- ThPtAl$_{4}$Ge$_{2}$ in R-3m: DFT-r2SCAN mean imaginary dielectric constant ε₂ due to interband transitions at wavelengths of 800 to 2500 nm 20
- Sr$_{2}$AuAl$_{4}$Si$_{3}$ in P-4m2: DFT-r2SCAN mean imaginary dielectric constant ε₂ due to interband transitions at wavelengths of 800 to 2500 nm 28